Computed values

⅓ Cl + ⅓ N + ⅓ NC on Ge(111) | PBEsol (remark: counted from the hydrogen-terminated face) | surface stress increment: 3.46 N/m